[r2SCAN meta-GGA] amorphous In-Ga-Zn-O (In:Ga:Zn = 3:1:2), O atom (bonded to 1 In, 1 Ga and 1 Zn; 3.32 Å from the defect) at an O vacancy holding one H (charge +1; as H on metal; the missing O was bonded to 3 In; nearest metals In at 2.0 Å, In at 2.3 Å, In at 2.5 Å, Zn at 3.6 Å and In at 3.7 Å) (remark: such values missed their lab check; a learned potential made the glass): NQCC C_Q for ¹⁷O = -4.92 MHz, quadrupole asymmetry parameter η = 0.48
[LAK on r2SCAN geometries] amorphous In-Ga-Zn-O (In:Ga:Zn = 1:3:6), O atom (bonded to 2 Ga and 1 Zn; 3.57 Å from the defect) at interstitial H (charge -1; as H on metal; nearest metals Ga at 1.6 Å, Zn at 1.9 Å, Zn at 2.6 Å, Ga at 2.7 Å and Ga at 3.1 Å) (remark: such values missed their lab check; a learned potential made the glass; usually not the lowest form at this charge): NQCC C_Q for ¹⁷O = 3.49 MHz
[LAK on r2SCAN geometries] a-InGaZnO₄ at a low density of 4.75 g/cm³, O atom (bonded to 1 In and 2 Zn at 1.88 to 2.01 Å), defect-free, quenched sample 8 (remark: such values missed their lab check; a learned potential made the glass): NQCC C_Q for ¹⁷O = 4.56 MHz
[LAK on r2SCAN geometries] amorphous In-Ga-Zn-O (In:Ga:Zn = 2:1:1), O atom (bonded to 3 In; 3.22 Å from the defect) at an O vacancy (charge +2; the missing O was bonded to 2 In and 1 Zn; nearest metals In at 2.5 Å, In at 2.5 Å, Zn at 2.6 Å, Ga at 2.7 Å and Ga at 3.4 Å) (remark: such values missed their lab check; a learned potential made the glass): NQCC C_Q for ¹⁷O = 5.07 MHz